| compound | symmetry | system | theory | result |
|---|---|---|---|---|
| YScCu2O2S2 | P4mm, tetragonal | - | r²SCAN+D3(BJ)-ATM | frequency of the lowest Γ-point optical mode (negative values denote imaginary frequencies) 42.16 1/cm; orientationally averaged electronic relative permittivity ε_r,∞ 7.074; long-wavelength refractive index n_∞ averaged over polarisation directions 2.660 |
| ruthenium diboride | Pmmn, orthorhombic | shear strain of +0.75% between the [001] and [100] directions | PET-OMat-S (machine-learned potential) | frequency of the lowest Γ-point optical mode (negative values denote imaginary frequencies) 167.1 1/cm |
| fluorite-type platinum dialuminide | - | shear strain of +3.38% between the [001] and [110] directions | HSE06 | frequency of the lowest Γ-point optical mode (negative values denote imaginary frequencies) 228.1 1/cm |
| HfW2N | P4/nmm, tetragonal | - | r2SCAN | frequency of the lowest Γ-point optical mode (negative values denote imaginary frequencies) 83.26 1/cm |